| Compound | Space group | System | Functional | Remark | Result |
|---|---|---|---|---|---|
| MgZn3Te4 | Amm2 | - | DFT-PBEsol | without LO-TO splitting | highest Γ-point phonon frequency 281 cm-1 |
| HfZr2Co3Zn3In3 | Imm2 | - | r2SCAN+rVV10 | - | enthalpy of formation -0.18 eV atom⁻¹ |
| Ta3Ge4Si2 | C222 | - | DFT-PBEsol | without LO-TO splitting | highest Γ-point phonon frequency 380 cm-1 |
| Rh4Bi4Se3S | R3 | - | DFT-r2SCAN | - | lowest zone-center optical phonon frequency (negative if imaginary) 79.24 cm-1 |
| Ti2Co3Al | Cmmm | - | PET-OMat-S (machine-learned potential) | - | enthalpy of formation -0.50 eV atom⁻¹ |
| Ag2H6P2IBr | Pm | - | DFT-r2SCAN | - | average nearest-neighbor distance at the 3-coordinate P site 1.409 angstrom |
| HgMg3Se3Te | P3m1 | - | B3LYP+SOC | - | theoretical band gap 1.20 eV |
| Mg2Zn3S3Te2 | R3m | +2% uniaxial strain along [1-100] | r2SCAN+rVV10 | - | mean atomic volume 24.3 Å3/atom |